crystal	space group	system	method	result
rhombohedral GaCdInO₄	R3m	at a pressure of 7.5 GPa	PBEsol	lowest optical phonon at the zone centre (negative if imaginary) 58.95 cm⁻¹
MoSe₂	-	ultrathin sheet	PBEsol	ionization potential 5.37 eV